- InGaZnO4 quenched into the amorphous state at 3 K ps⁻¹, O atom (bonded to 2 In and 1 Ga; 3.42 Å from the defect) at an O vacancy (charge 0; the missing O was bonded to 1 In and 2 Ga; nearest metals Ga at 1.7 Å, In at 1.9 Å, Ga at 2.4 Å, In at 3.3 Å and Ga at 3.4 Å): LAK on r2SCAN geometries (remark: such values missed their lab check; a learned potential made the glass) ¹⁷O quadrupolar coupling constant C_Q 4.25 MHz